## O_i in amorphous InGaZnO4 generated with a cooling rate of 3 K/ps, charge -1, with O bonded to In at 2.13 Å, In at 2.17 Å, In at 2.34 Å
r²SCAN results
remark: a learned potential made the glass
net Bader charge of that oxygen atom: -0.99 e

## O_i defect in amorphous In-Ga-Zn oxide, cation ratio In:Ga:Zn = 5:1:3, charge -1, with O bonded to Ga at 2.06 Å, Zn at 2.10 Å, In at 2.18 Å
r²SCAN results
remark: a learned potential made the glass
net Bader charge of that oxygen atom: -0.97 e